DFT results

According to r2SCAN meta-GGA, Sc₂TaNbO₈ in Cm (remark: doubtful: the cell and its end members may not have kept one structure) has an E_mix (ref. ScTaO₄ and ScNbO₄, both Cmc21) of 1.184 meV atom⁻¹.
According to PBE+D3(BJ), the neutral hydrogen vacancy (V_H) in a sheet of lithium hydroxide (24-atom supercell) (remark: doubtful) has an ionisation energy of 5.4 eV.
At the SevenNet-0 (machine-learned potential) level, TiCoCuAl in P4mm shows a bulk modulus B_0 of 144 GPa.
According to SevenNet-l3i5 (machine-learned potential), the neutral nitrogen vacancy (V_N) in ordered Sc₀.₅Ga₀.₅N in R3̄m (+1% equibiaxial strain in (0001) ∥ cubic {111}, supercell size: 28 atoms, pure elemental reservoirs) has an energy of formation of 2.8 eV.
According to PET-MAD-S 1.6 (machine-learned potential), Al₈AsP₃Bi₄ in R3m has a Voigt–Reuss–Hill shear modulus of 29.65 GPa, an E_Hill of 75.67 GPa, an elastic stiffness constant C11 of 95.09 GPa, an elastic stiffness constant C12 of 34.33 GPa, an elastic stiffness constant C13 of 32.35 GPa and an elastic stiffness constant C33 of 121.2 GPa.
According to DFT (PBE), the (001) surface of WC in Cmcm (5.9 Å film) has a D(E) averaged from about 0.2 eV below to about 0.2 eV above E_F of 0.501 states/eV per atom.
According to HSE06 hybrid DFT, a thin film exposing the (110) face of indium arsenide (thickness ≈ 13 Å, Sb substituted for the outermost As) has an ionisation energy of 4.9 eV.
According to DFT (PBE), SrInAl₂Sb in P3m1 has a D(E) averaged from about 0.4 eV below to about 0.4 eV above E_F of 0.311 states/eV per atom.
According to DFT (PBE), Li₃In in Fm3̄m has a length of lattice vector a of 6.643 angstrom, a D_calc of 3.074 g/cc, a mean nearest-neighbor separation of 2.876 angstrom and a smallest interatomic separation of 2.876 angstrom.
According to DFT (PBEsol), a (010) slab of TiTaSi₂ in P6̄m2 (8.7 Å thick layer) has a D(E) averaged from about 0.2 eV below to about 0.2 eV above E_F of 0.705 states/eV per atom.
According to PBE+D3(BJ), a 2D slab of arsenic telluride in C2/m (2L) has an ionisation energy of 4.7 eV.
According to r2SCAN+SOC, a (112̄0) slab of WRu in R3̄m (6.9 Å thick layer) (remark: doubtful) has a D(E) averaged from about 0.2 eV below to about 0.2 eV above E_F of 0.919 states/eV per atom.
According to DFT (PBEsol), the (001) surface of CoPt in C2/m (4.4 Å film) has a surface energy per unit area of 2.3 J/m2.
At the DFT-LDA level, a (112̄0) slab of CoAuAl₃ in P3m1 (4.1 Å thick layer) shows a D(E) averaged from about 0.2 eV below to about 0.2 eV above E_F of 0.665 states/eV per atom.
According to r2SCAN+rVV10, the (0001) surface of Co3Si in P63/mmc (7.8 Å film) has a work function of 5.0 eV.
According to DFT (PBEsol), a neutral N-on-Cl antisite in H12CrN4Cl2I in C2/m (40-atom cell) (remark: doubtful) has a highest spin magnetic moment among all atomic sites of 2.846 Bohr magnetons.
According to PBE+D3(BJ), Sb substituting for Te in In4TeSe2S in P3m1 (1 in 4) (remark: doubtful: the moment doesn't fit the electron count, so bands are partly filled on this k-mesh) has a total spin moment m_s of the cell of 0.557 Bohr magnetons and a highest spin magnetic moment among all atomic sites of 0.117 Bohr magnetons.
At the DFT (PBE) level, InGa₂P₂As in Imm2 shows a calculated energy band gap of 0.5 eV.
At the DFT-LDA level, a 2D slab of ordered InSe₀.₅S₀.₅ in R3m (2L) (remark: doubtful) shows an ionisation energy of 6.2 eV.
At the PBE+D3 level, a (010) slab of In₃AsSb₂ in Imm2 (20.7 Å thick layer) shows an ionisation energy of 4.5 eV.
At the DFT (PBE) level, a (101̄0) slab of RuAl₂ in P3̄m1 (4.9 Å thick layer) (remark: doubtful: it includes the strain energy of another functional's geometry) shows a surface energy per unit area of 1.5 J/m2.
According to DFT-LDA, a neutral native silver interstitial (Agᵢ) in AgCu₇O₄ in P2/m (24-atom supercell) has a calculated ε(lowest unoccupied) − ε(highest occupied) of 0.000 eV.
According to HSE06@PBE, ordered Si₀.₅Ge₀.₅C in P4̄m2 has a calculated energy band gap of 2.3 eV.
At the PET-MAD-S 1.6 (machine-learned potential) level, TiPtSi₂ in Pmn2₁ shows a ΔH_f of -0.6 eV atom⁻¹.